First-principles data

Q: What does DFT (r2SCAN) give for BiSb3O2Se4 in Cm, monoclinic?
A: The atomic volume is 24 Å³ per atom.